## oxidative addition MoBr₄(g) + H₂O(g) → MoH(OH)Br₄(g)
ωB97M-V//ωB97X-D3(BJ) results
remark: this method missed its lab check on transition metals' reaction enthalpies; a species has a lower, rearranged form; the path may end in a higher isomer of the product
molar reaction enthalpy ΔrH at T = 298 K: 132.4 kJ/mol
free enthalpy of reaction ΔrG at 100 °C and 1 bar: 189.4 kJ/mol
free enthalpy of reaction ΔrG at 200 °C and 1 bar: 204.2 kJ/mol
free enthalpy of reaction ΔrG at 300 °C and 1 bar: 218.7 kJ/mol
free enthalpy of reaction ΔrG at 400 °C and 1 bar: 233.0 kJ/mol

## Al(CH₃CH(CH₂)CH₃)2I* → Al(CH₃CH(CH₂)CH₃)2* + I* step on Al-terminated ZrAl₃(110) in the D0₂₃ (tI16) structure
r²SCAN+rVV10//rev-vdW-DF2 results
remark: this method puts whole depositions too far uphill
reaction energy with each species adsorbed separately: -0.35 eV

## clean m-HfO₂(1̄11), reaction MeOH → OMe* + H* (dissociative adsorption), 1.31 nm² cell
r²SCAN+rVV10 results
new H-O bond length in the product: 0.98 Å
new O-Hf bond length in the product: 2.01 Å

## amorphous InGaZnO4 with 6.9 OH per nm², band of the Zn-O stretch of OH bonded to two Zn (one mode per cell) at the reacting site after the step O-AlCl2* + H2O → O-AlCl(OH)* + HCl (earlier: AlCl3 monomer binds at O-H and loses Cl as HCl), 1.2 nm² cell
rev-vdW-DF2 results
remark: one small patch, and a learned potential made the glass; the product may have lower forms
⟨d⟩ of the stretching bonds: 2.018 Å

## cubic BN, Mn_B center, net spin 3 μB at charge +1 and 4 μB at charge 0, in a metastable form at charge +1
HISS results
mass-weighted displacement ΔQ between charge states +1 and 0: 0.93 amu^½ Å
largest atomic displacement between the +1 and 0 charge states: 0.11 Å

## Si, nearest-neighbor Ga_Si–Ga_Si pair, net spin 1 μB at charge -1 and 0 μB at charge -2
DD-r²SCAN results
remark: the pair isn't bound at some charges; such values missed their lab check
Franck–Condon relaxation energy in charge state -1 after a vertical transition from charge state -2: 0.19 eV
electron–phonon coupling strength (Huang–Rhys factor) in charge state -1, from the geometry of charge state -2: 8.0
accepting-mode phonon energy ħΩ for charge state -1, along the -1/-2 configuration coordinate: 24 meV
Franck–Condon relaxation energy in charge state -2 after a vertical transition from charge state -1: 0.22 eV
electron–phonon coupling strength (Huang–Rhys factor) in charge state -2, from the geometry of charge state -1: 7.6
accepting-mode phonon energy ħΩ for charge state -2, along the -1/-2 configuration coordinate: 29 meV

## IrO₂ (space group P4₂/mnm), vacancy-mediated Mn diffusion, on Ir's site, paired with a vacancy of Ir
r2SCAN results
remark: this method missed its lab check; a saddle isn't fully relaxed; a lower path may be missing
Ea for diffusion at constant cv: 4.53 eV

## Ge(100)-(2×1) with every dimer capped by one OH and one H, the OH groups aligned on one side of the row, In atom (in C2H6In; bonded to 2 C, and to 2 O of the surface) of the adsorbed product of the step O-H* + InMe3 → O-InMe2* + CH4, coverage 0.78 per nm²
HSE06 ΔSCF on r²SCAN+rVV10 geometries results
remark: its lab check passed, but had no case like this; its calibration, in a metal, may not carry over; the product may have lower forms
In 3d5/2 binding energy (referenced to the vacuum level of the adsorbate-free surface, calibrated to one measured line): 449.19 eV

## the reaction C2H5* → C2H4* + H* on Ir(100)
r²SCAN+rVV10//rev-vdW-DF2 results
remark: the same calculation in rev-vdW-DF2 missed its lab check
forward barrier Ea,fwd, referenced to the adsorbed reactant: 0.21 eV

## α-cristobalite SiO₂(101) with 4.9 Q3 silanols (single Si-OH) per nm², reaction O-Mg(C5H5)* + O3 → O-Mg(C5H5O3)* (oxidant's insertion; following O-H* + MgCp2 → O-Mg(C5H5)* + CpH; the grafted Mg is bonded to one O and one OH of the surface), 1.63 nm² cell
r²SCAN+rVV10 results
remark: other bonds change too; the saddle covers only part of the step; the saddle may be that of another motion
zero-point vibrational correction to Ea, from the start of the path: -0.03 eV
ZPE contribution to the saddle-point energy relative to the separated reactants: 0.07 eV

## (0001) face of hexagonal-phase La₂O₃ after hydroxylation, with OH at an areal density of 10.0 nm⁻², Hf atom (in C9H24HfN3; bonded to 3 N, and to 2 O of the surface) of the adsorbed product of the step O-H* + Hf(NEtMe)4 → O-Hf(NEtMe)3* + HNEtMe, coverage 0.83 per nm²
HSE06 ΔSCF on r²SCAN+rVV10 geometries results
remark: not checked against measurements; one of several forms of this termination; the surface is metastable, as it has a lower form; the product may have lower forms; a little less sure, as it converged slowly; less sure for a transition metal in a compound
ΔEB(Hf 4f7/2) relative to Hf with 4 N nearest neighbors in gas-phase Hf(NEtMe)4: -1.33 eV

## surface reaction N₂H₄(ads) → 2 NH₂(ads) on Mo(110) with C₆H₆ preadsorbed at a coverage of 1.1 nm⁻², 1.75 nm² cell
optB88-vdW//rev-vdW-DF2 results
remark: the same calculation in rev-vdW-DF2 missed its lab check on clean surfaces' barriers; the clean surface's cell may differ in width
transition-state destabilisation relative to the clean surface, both energies referenced to the gas (positive = less stable): 0.35 eV

## rutile TiO₂ (space group P4₂/mnm), Pt_Ti center, charge 0, atom: O with 2 Ti at 1.95 to 1.96 Å and 1 Pt at 1.98 Å, 2.0 Å from the defect
r²SCAN ΔSCF results
remark: such values missed their lab check
EB(O 1s) − EB(O 1s, perfect crystal): 0.36 eV
initial-state term of ΔEB(O 1s) (defective minus perfect crystal): 0.43 eV
screening contribution to the O 1s binding-energy shift with respect to the pristine crystal: -0.07 eV

## aqueous oxidation of the Si-H bond of Si(OH)-H on an edge of a ten-atom cage cut from silicon and capped with H, as on a (100) face (a cluster model of silicon) by peracetic acid with HF, 3 further explicit waters, etchant at 1 mol/L, its parts already together, multistep oxidation
PBE0-D3(BJ)/SMD//B3LYP-D4 results
remark: this method missed its lab check; the change with temperature is unreliable
log10 of the per-bond transition state theory rate in s⁻¹ at 80 °C with 1 M preformed etchant complex: -1.1

## a bilayer of WSiGeN4 (N-Si-N-W-N-Ge-N from the bottom) in AbBcBbA BaAcAaB stacking, sites lettered from the bottom, anions in capitals
rev-vdW-DF2 results
remark: not checked against measurements
interlayer gap Δz between the interfacial atomic planes: 2.843 Å
electrostatic potential difference (vacuum above minus vacuum below): -1079.2 mV
in-plane rigid-layer mode frequency: 19.4 1/cm
rigid-layer breathing mode frequency: 26.9 1/cm

## reaction TiBr4* → TiBr3* + Br* on Al-terminated γ-TiAl(110) precovered with 8.8 H per nm², 1.37 nm² cell
rev-vdW-DF2 results
remark: this method missed its lab check on clean surfaces' barriers
forward barrier Ea,fwd, referenced to the adsorbed reactant: 0.41 eV
ETS − E(gas-phase reactant): -2.02 eV
transition-state destabilisation relative to the clean surface, both energies referenced to the gas (positive = less stable): -0.01 eV